Calculated properties

Compound	Symmetry	Method	Result	experiment
La$_{8}$RuCu$_{2}$	C2/m	DFT (r2SCAN)	principal EFG component V$_{zz}$ at the Ru site 12.0 ×10²¹ V/m²; asymmetry parameter of the electric field gradient at Ru 0.98; magnitude of the Ru quadrupole coupling constant 133 MHz; highest zero-field quadrupole resonance frequency of the Ru nuclei 35.3 MHz; principal EFG component V$_{zz}$ at the Cu site 2.22 ×10²¹ V/m²; asymmetry parameter of the electric field gradient at Cu 0.04	-
Ti10Ge3Sb3	P-62m	DFT (r2SCAN)	magnetisation μ$_{0M}$ 0.074 T; spin polarization P at the Fermi energy 12 %	-
Ti$_{2}$TaAuC	P4/mmm	DFT (r2SCAN)	lightness (L*) 78; a* -1; CIE b* -1; chroma in the CIE L*a*b* colour space 2	-
Sc3Pd4Cu	R-3m	DFT (r2SCAN)	distance between the nearest scandium and palladium atoms 2.66 Å; distance between the nearest palladium and copper atoms 2.76 Å	-
Y$_{4}$PTe$_{2}$Se	P2/m	r²SCAN+rVV10	Y 4d orbital occupancy per atom 2.2; P 3p orbital occupancy per atom 3.9; DOS-weighted average of E − E$_{F}$ over occupied P 3p states -3.60 eV; Te 5s orbital occupancy per atom 1.6; DOS-weighted average of E − E$_{F}$ over occupied Te 5s states -12.51 eV; Te 5p orbital occupancy per atom 4.6	-
trivanadium heptoxide	C2/c	r²SCAN+U	shear modulus G 49.9 GPa; E-modulus 125 GPa; Poisson ratio (ν) 0.25; density 3.59 g cm⁻³; bulk modulus 73.3 GPa; universal anisotropic index 1.1	density 3.46 g/cm³ (single crystal, macroscopic density)
K3La3CeSe8	R-3m	r²SCAN+rVV10	K 3p orbital occupancy per atom 6.0; mean energy of the filled potassium 3p states measured from the valence band edge -12.66 eV; La 5d orbital occupancy per atom 1.7; La 4f orbital occupancy per atom 0.2; mean energy of the filled lanthanum 4f states measured from the valence band edge -0.53 eV; Ce 5d orbital occupancy per atom 2.1	-
RuPd$_{2}$Al$_{3}$	P4/mmm	DFT (r2SCAN)	width of the photon-energy range with hyperbolic dispersion 0.00 eV; absorptive part ε$_{2}$ of the interband dielectric function averaged from 800 to 2500 nm 18	-
La$_{5}$IrS$_{4}$	I4/mmm	r²SCAN+rVV10	absorptive part ε$_{2}$ of the interband dielectric function averaged from 800 to 2500 nm 19	-
Ti$_{4}$Sb	Imma	DFT (r2SCAN)	magnetisation μ$_{0M}$ 0.14 T; spin polarization P at the Fermi energy 29 %	-
PdAg$_{4}$Au	C2/m	DFT (r2SCAN)	plasma frequency ω$_{p}$ 6.97 eV; root mean square (RMS) electron velocity on the Fermi surface 11.2 ×10⁵ m/s; ρ·λ 11.6 ×10⁻¹⁶ Ω m²; smallest principal plasma frequency 6.52 eV; maximum plasma frequency 7.62 eV; ρλ product along the best axis 9.91 ×10⁻¹⁶ Ω m²	-
Sc2CoNiC	P4/mmm	DFT (r2SCAN)	computed E$_{gap}$ 0.00 eV	-
KTlB$_{2}$Cl$_{8}$	R-3	r²SCAN+rVV10	E$_{form}$ -1.41 eV atom⁻¹	-
Sr$_{2}$CaZn$_{9}$	R-3m	DFT (r2SCAN)	ρλ along the worst axis 17.7 ×10⁻¹⁶ Ω m²	-
FrNiCoF$_{6}$	Imma	r²SCAN+U	Ni 3d orbital occupancy per atom 8.1; mean energy of the filled nickel 3d states measured from the valence band edge -1.84 eV; Co 3d orbital occupancy per atom 6.6; mean energy of the filled cobalt 3d states measured from the valence band edge -5.41 eV; F 2p orbital occupancy per atom 5.7; mean energy of the filled fluorine 2p states measured from the valence band edge -3.36 eV	-
Ti$_{4}$InGaN$_{2}$	P-6m2	DFT (r2SCAN)	D(E$_{F}$) 0.45 per eV per atom	-